1. BaRh3Si2 [Imma], (011) surface: r2SCAN meta-GGA electron work function 2.4 eV
2. InAu2Ho2 [P4/mbm], (201) facet: r2SCAN meta-GGA electron work function 3.5 eV